Simulation summary

Within TM, a neutral interstitial oxygen atom in HfRh₆Ga (P4/mmm, no. 123) (32-atom cell, from the pure elements) (remark: doubtful: it includes the strain energy of another functional's geometry) is found to have a defect formation energy of -0.99 eV.

Within r2SCAN, the (110) face of Zr₂TaFe (P4mm, no. 99) (6.6 Å film) is found to have a calculated band gap of 0.00 eV.